Compound	Symmetry	Case	Functional	Remark	Result
Al₂InAg₉	P4/mmm, #123	-	r2SCAN	-	permittivity at 633 nm (ε1) -19; permittivity at 633 nm (ε2) 11
Nb₅C₂	C2/c, #15	-	r2SCAN	-	mean Bader basin volume (Nb) 16.1 Å³; mean Bader basin volume (C) 11.5 Å³
In₃Cu₂Zr₃	P-62m, #189	-	r2SCAN	-	mean interband ε2 from 800 to 2500 nm 31
GdTaC2	R-3m	155Gd Mössbauer spectrum	r2SCAN	-	isomer shift against a source in SmPd3 (Gd) 0.34 mm/s; quadrupole coupling (Gd) -2.93 mm/s; field gradient Vzz (Gd) -6.66 ×10²¹ V/m²; field gradient's asymmetry (Gd) 0.00
RhFe₂Zr₃	P4/mmm, #123	-	r2SCAN	metallic, and in good metals electrons carry most of the heat	bulk over shear modulus 2.50; longitudinal sound speed 4.92 km/s; transverse sound speed 2.51 km/s; mean sound speed 2.81 km/s; Debye temperature 327 K; minimum lattice thermal conductivity 0.84 W/(m K)
Rb2SOF4	Cmcm	-	r2SCAN	-	gap slope with pressure 35.0 meV/GPa; computed gap slope with log volume -0.90 eV; computed least direct gap slope with log volume -0.83 eV; hydrostatic bulk modulus 25.7 GPa
Cu₂RhMg₃	P4/mmm, #123	-	r2SCAN	-	permittivity at 633 nm (ε1) -16; permittivity at 633 nm (ε2) 11
SrCrTiP₃O₁₂	R3c, #161	-	r²SCAN+U	-	volume 13.0 Å³/atom
Zn₃Yb₂Ge₃	C2/m, #12	-	r2SCAN	-	electrons per atom (filled shells, Yb 5d) 2.1; band centre from the Fermi level (filled shells, Yb 5d) -4.04 eV; electrons per atom (filled shells, Yb 4f) 13.7; band centre from the Fermi level (filled shells, Yb 4f) -0.29 eV; electrons per atom (filled shells, Zn 3d) 9.9; band centre from the Fermi level (filled shells, Zn 3d) -7.72 eV
Pt₂Si₃	Pnma, #62	-	r2SCAN	-	elastic constant (C11) 290 GPa; elastic constant (C12) 121 GPa; elastic constant (C13) 119 GPa; elastic constant (C22) 183 GPa; elastic constant (C23) 127 GPa; elastic constant (C33) 325 GPa
ZnBa₂Cl₆	P2₁/c, #14	-	r²SCAN+rVV10	-	mean Bader charge (Ba) 1.62 e; mean Bader charge (Zn) 1.21 e; mean Bader charge (Cl) -0.74 e
MnYSiN	P4/nmm, #129	-	r2SCAN	-	largest spin moment within a sphere 2.32 μB
NbRbCs₂Br₈	P2/m, #10	-	r²SCAN+rVV10	-	distance to the next valence band 0.31 eV
Ca2Pt2Al3Sn	Cm	-	r2SCAN	-	states at the Fermi level per eV per atom of its element (Ca 3d) 0.33; states at the Fermi level per eV per atom of its element (Pt 5d) 0.15; states at the Fermi level per eV per atom of its element (Al 3p) 0.35; states at the Fermi level per eV per atom of its element (Sn 5s) 0.038; states at the Fermi level per eV per atom of its element (Sn 5p) 0.33
Y8IrGa2	C2/m	-	r2SCAN	-	states at the Fermi level 0.64 per eV per atom
Au₈Pt₂Pd	C2/m, #12	-	r2SCAN	-	reflectance (450 nm) 54 %; reflectance (550 nm) 59 %; reflectance (633 nm) 62 %; reflectance (650 nm) 62 %